Simulation summary

Ca4LaY3Te7S (Cm), far pair by optB88-vdW → mean density of states in a window of roughly ±0.4 eV centred on EF 0.465 states/eV per atom
K2RuBr6 (C2/m), neutral Br vacancy (2-fold site), 36-atom cell by DFT-PBEsol → mean density of states in a window of roughly ±0.4 eV centred on EF 0.494 states/eV per atom, degree of spin polarisation around EF -67.58 %, total spin moment ms of the cell 7 μ_B, largest atomic spin magnetic moment 1.195 μ_B
Ge2 Mg1 Sr1 Zn1 (I-4m2, no. 119), Ge_Zn⁰, 25-atom cell by DFT-PBEsol → mean density of states in a window of roughly ±0.4 eV centred on EF 0.362 states/eV per atom
Al5 W2 (P4/mbm, no. 127), V_W⁰, 42-atom cell by DFT-HSE06 → mean density of states in a window of roughly ±0.4 eV centred on EF 0.327 states/eV per atom
ScHf2Al9 (P4/mmm), neutral Al vacancy (site 4 of 4), 24-atom cell by DFT-r2SCAN → mean density of states in a window of roughly ±0.4 eV centred on EF 0.341 states/eV per atom
Nb1 S4 W1 (R3m, no. 160) by r2SCAN-L → mean density of states in a window of roughly ±0.4 eV centred on EF 0.368 states/eV per atom
Au2 In7 Sr3 (C2/m, no. 12), Sn_In (7-fold site), 1 in 21 by DFT-PBEsol → mean density of states in a window of roughly ±0.4 eV centred on EF 0.409 states/eV per atom
Au3 Ba2 Sb4 Sn1 (C222, no. 21) by AM05 → mean density of states in a window of roughly ±0.4 eV centred on EF 0.335 states/eV per atom